formula; symmetry; case; method; result
Li4Sr4BiSb3; I4mm, no. 107; -; HSE06; cell volume per atom 28.1 Å^3/atom
Ag2GeTe3; Cmc21; (110) surface, 19.8 Å film; TASK; ionization energy 5.10 eV
RuB; Immm, no. 71; substitutional iron on the ruthenium site (FeRu), doped with 12.5% iron; r²SCAN; "a 2.891 Å; lattice constant b 4.900 Å; lattice constant c 5.663 Å; mean dopant–neighbour distance over the 6 closest atoms 2.121 Å; atomic volume change ΔΩ/Ω0 -2.225 %"
Hf6AgSb2; P-62m; (10-10) surface, 13.3 Å film; r²SCAN; surface energy 1.74 J/m^2